Computed values

[binary-encounter-Bethe (BEB) theory on G0W0 levels//ωB97X-D3(BJ)] gaseous ZnEt(NCO), name: ethyl(isocyanato)zinc (remark: not checked against measurements): electron energy at the ionization cross section maximum = 86 eV
[binary-encounter-Bethe (BEB) theory on G0W0 levels//ωB97X-D3(BJ)] gaseous GaCpMe, name: (cyclopentadienyl)(methyl)gallium (remark: not checked against measurements): electron energy at the ionization cross section maximum = 70 eV
[binary-encounter-Bethe (BEB) theory on G0W0 levels//ωB97X-D3(BJ)] gaseous SnMe2(NH2), name: amidodimethyltin (remark: not checked against measurements): electron energy at the ionization cross section maximum = 65 eV
[binary-encounter-Bethe (BEB) theory on G0W0 levels//ωB97X-D3(BJ)] gaseous BMeEt, name: ethyl(methyl)boron (remark: not checked against measurements): electron energy at the ionization cross section maximum = 69 eV
[binary-encounter-Bethe (BEB) theory on G0W0 levels//ωB97X-D3(BJ)] gaseous InH(NMe3), name: hydrido(trimethylamine)indium (remark: not checked against measurements): electron energy at the ionization cross section maximum = 70 eV
[binary-encounter-Bethe (BEB) theory on G0W0 levels//ωB97X-D3(BJ)] gaseous In(OH), name: hydroxoindium (remark: not checked against measurements): electron energy at the ionization cross section maximum = 82 eV
[binary-encounter-Bethe (BEB) theory on G0W0 levels//ωB97X-D3(BJ)] gaseous Si(vinyl)Cl3, name: trichloro(vinyl)silane (remark: not checked against measurements): electron energy at the ionization cross section maximum = 70 eV
[binary-encounter-Bethe (BEB) theory on G0W0 levels//ωB97X-D3(BJ)] gaseous MgH(NHMe), name: hydrido(methylamido)magnesium (remark: not checked against measurements): electron energy at the ionization cross section maximum = 64 eV
[binary-encounter-Bethe (BEB) theory on G0W0 levels//ωB97X-D3(BJ)] gaseous GaBr2, name: gallium dibromide (remark: not checked against measurements): electron energy at the ionization cross section maximum = 62 eV
[binary-encounter-Bethe (BEB) theory on G0W0 levels//ωB97X-D3(BJ)] gaseous SnMeBr, name: bromo(methyl)tin (remark: not checked against measurements): electron energy at the ionization cross section maximum = 57 eV
[binary-encounter-Bethe (BEB) theory on G0W0 levels//ωB97X-D3(BJ)] gaseous GeFCl2, name: dichlorofluorogermyl radical (remark: not checked against measurements): electron energy at the ionization cross section maximum = 75 eV
[binary-encounter-Bethe (BEB) theory on G0W0 levels//ωB97X-D3(BJ)] gaseous SiH3(NEt2), name: (diethylamino)silane (remark: not checked against measurements): electron energy at the ionization cross section maximum = 70 eV